crystal	space group	case	theory	remark	result
WMo2Se6	P-6m2	(0001) plane strained biaxially by +3%, remaining dimensions unchanged	HSE06+D3	-	mean distance to the nearest neighbour 2.531 Å; shortest distance from W to its first shell of neighbours 2.535 Å; longest distance from W to its first shell of neighbours 2.535 Å
Sr3SiH2	Cmcm	-	r²SCAN+rVV10	-	formation energy -0.53 eV/atom
Sr2IrCu	R3m	-	LDA	doubtful: it includes the strain energy of another functional's geometry	formation energy -0.08 eV/atom
Ag2Ir5	I4/mmm	-	PBEsol	-	formation energy 0.13 eV/atom